Computed values

We ran r2SCAN+U on Ni₆O₈Pb [#225] and found that its bulk modulus is 163 GPa.

When TiWC2 [P63/mmc] is calculated with r²SCAN, the shear modulus is 241.4 GPa and the Young's modulus is 582 GPa.

We ran r2SCAN+U+rVV10 on ferric oxide [#12] and found that its energy of formation is -1.7 eV/atom. When Fe2O3 (R-3c) is measured, the formation enthalpy is -824.2 kJ/mol.

We ran r2SCAN+rVV10 on Ir₂O₇V [#14] and found that its volume is 11 Å³/atom.